Q: What does PET-OMAD-S (machine-learned potential) give for tetragonal barium titanium oxide (P4mm) ((100) plane strained biaxially by +1.6%)?
A: The lowest optical phonon at the zone centre (negative if imaginary) is -193.4 cm⁻¹.

Task: estimate the MACE-MPA-0 (machine-learned potential) result for Cd2TiGeO6 (R3).
Answer: lowest optical phonon at the zone centre (negative if imaginary) 100.8 cm⁻¹